- monoclinic silver(I) dichromate (Ag2Cr2O7) (C2/m): r²SCAN average Ag Bader charge 0.91 e, average Cr Bader charge 2.18 e, average O Bader charge -0.88 e
- Ba2MgAg4Ga3 (P-4m2): r²SCAN average Ba Bader charge 1.26 e, average Mg Bader charge 1.35 e, average Ag Bader charge -0.83 e, average Ga Bader charge -0.17 e
- monoclinic Ba3Ag2Sn4 (C2/m): r²SCAN average Ba Bader charge 1.30 e, average Ag Bader charge -0.60 e, average Sn Bader charge -0.68 e
- Rb2ReI2Br4 (I4/m): r2SCAN+rVV10 average Rb Bader charge 0.86 e, average Re Bader charge 1.34 e, average I Bader charge -0.44 e, average Br Bader charge -0.54 e
- tetragonal Pd4CuGaAs (P4/mmm): r²SCAN average Pd Bader charge -0.23 e, average Cu Bader charge 0.19 e, average Ga Bader charge 0.64 e, average As Bader charge 0.09 e
- tetragonal YScMg (I4mm): r²SCAN average Mg Bader charge -0.80 e
- tetragonal BaPdZnGe2 (I-4m2): r²SCAN average Ba Bader charge 1.25 e, average Pd Bader charge -0.58 e, average Zn Bader charge 0.19 e, average Ge Bader charge -0.43 e
- rhombohedral Ni2ZnGa4 (R-3m): r²SCAN average Ni Bader charge -0.63 e, average Zn Bader charge 0.15 e, average Ga Bader charge 0.27 e
- orthorhombic CaPdSb2 (Cmcm): r2SCAN+rVV10 average Ca Bader charge 1.44 e, average Pd Bader charge -0.73 e, average Sb Bader charge -0.36 e
- monoclinic Cs2NaBAs2 (C2/m): r2SCAN+rVV10 average Cs Bader charge 0.74 e, average Na Bader charge 0.81 e, average B Bader charge -0.22 e, average As Bader charge -1.03 e
- rhombohedral Ag3Hf3S8 (R-3m): r²SCAN average Ag Bader charge 0.54 e, average Hf Bader charge 2.26 e, average S Bader charge -1.05 e
- orthorhombic C6H3N5O6 (Pca21): r2SCAN+rVV10 average C Bader charge 0.53 e, average H Bader charge 0.20 e, average O Bader charge -0.49 e, average N Bader charge -0.17 e